formula  system  theory  minimum bond length from adsorbed-species hydrogen to surface rhodium [angstrom]
H adatom on Rh(211) precovered with 7.5 CH<sub>3</sub> per nm²  1.07 nm² surface supercell  rev-vdW-DF2  1.83